Simulation summary

At the hybrid DFT (HSE06) level, Au_Ga in InGaZnO4 (P2/m) (no cation disorder, net spin moment per supercell 0 μB in charge state 0 and 1 μB in charge state -1) (remark: such barriers missed their lab check, and real ones can be far lower) shows a classical electron capture barrier at charge 0 from the configuration coordinate diagram of 0.13 eV, a Marcus-theory energy barrier to electron capture, initial charge 0 of 0.11 eV, a classical hole-capture energy barrier from the crossing of the configuration-coordinate curves, initial charge -1 of 0.66 eV and a ΔEb for h⁺ capture (Marcus), initial charge state -1 of 0.33 eV.

According to transition-state theory on ωB97M-V//r2SCAN+rVV10, the reaction O-H* + Ru(tmm)(CO)3 → O-Ru(CO)3(tmm·H)* (Ru(tmm)(CO)3 = tricarbonyl(trimethylenemethane)ruthenium) at a full inhibitor layer of aniline (bound by aniline + OH* → C6H6N* + H2O; 4.2 per nm²) on amorphous HfO2 surface bearing 6.7 OH groups per nm² (in-plane cell area 1.19 nm², pressure of the gas 10 Pa) (remark: not checked against measurements; from a constrained structure, not a true saddle; one patch of a glass that a learned potential made; the final products' energy is unknown; with estimated vibrations) has a log10 of the net turnover frequency in s⁻¹ at 150 °C, neglecting competing reactions of -52.8, a log10 of the net turnover frequency in s⁻¹ at 250 °C, neglecting competing reactions of -43.1 and a log10 of the net turnover frequency in s⁻¹ at 350 °C, neglecting competing reactions of -36.4.

At the r2SCAN+rVV10 level, a 5-layer stack of InSe in AbbA BccB AbbA BccB AbbA stacking (registry given bottom first, anions in caps) shows an interlayer gap d between layers 1 and 2 from the bottom, measured between facing atomic planes of 3.123 Å, an interlayer gap d between layers 2 and 3 from the bottom, measured between facing atomic planes of 3.116 Å, an interlayer gap d between layers 3 and 4 from the bottom, measured between facing atomic planes of 3.116 Å and an interlayer gap d between layers 4 and 5 from the bottom, measured between facing atomic planes of 3.123 Å.

According to scalar-relativistic r2SCAN, a pair of neutral Kr and I atoms in vacuum (lowest-lying state found, unrestricted orbitals) has an expectation value of S² at a separation of 0.3 Å of 3.77, an expectation value of S² at a separation of 0.35 Å of 0.76, an expectation value of S² at a separation of 0.4 Å of 0.75, an expectation value of S² at a separation of 0.45 Å of 3.75, an expectation value of S² at a separation of 0.5 Å of 15.75 and an expectation value of S² at a separation of 0.6 Å of 3.84.

At the DFT (r2SCAN) level, Si_N in wurtzite GaN shows a nearest-neighbour Si–Ga distance, charge state 0 of 2.20 Å, a Si dopant offset from the lattice site at q = 0 of 0.07 Å, a nearest-neighbour Si–Ga distance, charge state -1 of 2.16 Å and a Si dopant offset from the lattice site at q = -1 of 0.04 Å.

At the r2SCAN on HSE06 geometries level, P_Al in alpha-Al2O3 (charge -1, spin 1/2, about C3 symmetry, nucleus: Al with 6 O at 1.87 to 1.98 Å, 3.18 Å from the atom with the most spin) (remark: the isotropic part lacks core polarization) shows a ²⁷Al isotropic hyperfine coupling constant of -6.19 MHz and a ²⁷Al anisotropic hyperfine constant b (A∥ = a + 2b) of 0.90 MHz.

According to B3LYP-D4/C-PCM, Ge(OH)3-NHGeH3(aq) (initial state, bond at the dash not yet attacked) has a Ge–N distance to the leaving group of 1.799 Å.

According to DFT (r2SCAN), wurtzite GaN with Mg on 6.25% of the cation sites and Mo on 2.08% of the cation sites (stress-free, one quasi-random Ga44Mg3MoN48 cell) (remark: not checked against measurements) has an open-circuit longitudinal sound velocity along the c axis of 7.89 km s⁻¹.

At the PBEsol ΔSCF on r2SCAN+rVV10 geometries level, a B atom (in BCl2; bonded to 2 Cl, and to O of the surface) of reacted BCl3 (split into BCl2 (on Mo and O) and Cl (on Mo)) on Mo(110), with half a layer of O in threefold hollows (2×1) (coverage 0.89 per nm²) (remark: not checked against measurements; other products may be lower) shows a B 1s BE shift from B with 3 bonded Cl neighbors in BCl3 vapor (WF of the adsorbate-free surface added) of -2.85 eV.

At the r2SCAN-D4//ωB97X-D3(BJ) level, the gas-phase dissociative electron attachment e⁻ + AlH3(PMe3) → AlH2(PMe3)⁻ + H (remark: not checked against measurements) shows a minimum energy thermochemically required for the reaction at 0 K of 2.97 eV.

According to DFT (LDA), a perovskite cell of 4 SrTiO3 units with 1 of its titanium atoms replaced by silicon (P4/m phase, no external stress, a ≤ b ≤ c in pseudocubic notation) (remark: not checked against measurements) has an a-axis length of 3.788 Å, a b-axis lattice constant of 3.788 Å, a c of 3.816 Å, a V/Z of 54.74 Å³ and an average inter-octahedral bond angle at the shared anions of 174.5 degrees.

At the RPBE//r2SCAN+rVV10 level, the reaction O-H* + O-ZnEt* → (O)2Zn* + C2H6 (later ligand exchange; following O-H* + ZnEt2 → O-ZnEt* + C2H6; the grafted Zn is bonded to one O and one OH of the surface) on hydroxylated (111) surface of bixbyite-type In2O3, bearing 3.4 bridging OH groups per square nanometre (A = 1.78 nm² per surface cell) (remark: not checked against measurements; may be largely strain) shows a reaction energy to the separated products of 0.93 eV, a reaction energy to the adsorbed products, before desorption of 1.08 eV and an E_des (product) of -0.15 eV.

According to PBEsol on rescaled r2SCAN geometries, vacancy-trapped hydrogen in Os (P63/mmc) (equilibrium vacancies, 1 bar H2, compound formation excluded) (remark: not checked against measurements) has a log10 of the hydrogen solubility (atoms per host atom) at 100 °C of -48.0, a log10 of the hydrogen solubility (atoms per host atom) at 400 °C of -28.0 and a log10 of the hydrogen solubility (atoms per host atom) at 800 °C of -18.7.

At the PBE0-D3(BJ)/SMD//B3LYP-D4 with no outer waters level, [Cu(H2O)4]⁺(aq) + C7H5N2⁻(aq) ⇌ [Cu(C7H6N2)(OH)](aq) + 3 H2O (ligand, in any protonation state: benzimidazole) (remark: the same calculation in ωB97M-V/SMD missed its lab check; the method's mean absolute error on like measurements is 8.8 log units) shows a log K for binding at 25 °C of 18.0.

According to PBEsol on rescaled r2SCAN geometries (VASP), substitutional Nb on the Ru site at the (111) intrinsic stacking fault in Ru (Fm-3m) (remark: not checked against measurements) has a ΔE_seg (site adjacent to the fault plane, nearest position, negative = segregation favored) of 0.171 eV and a ΔE_seg (most favorable site near the fault, negative = segregation favored) of -0.046 eV.

At the DFT (r2SCAN) level, an ordered alloy with Ga substituting for 1 of 4 Al atoms in AlN (P63mc) (hexagonal wurtzite, P3m1-symmetric Al3GaN4 cell with no net charge, containing pure Ga (0001) atomic layers, stretched along [0001], free of lateral and shear stress) shows a deformation energy ΔE at 1% strain in tension of 1.2 meV per atom, a deformation energy ΔE at 2.5% strain in tension of 7.4 meV per atom, a deformation energy ΔE at 5% strain in tension of 29.8 meV per atom, a deformation energy ΔE at 7.5% strain in tension of 66.4 meV per atom, a deformation energy ΔE at 10% strain in tension of 115.4 meV per atom and a deformation energy ΔE at 12.5% strain in tension of 174.0 meV per atom.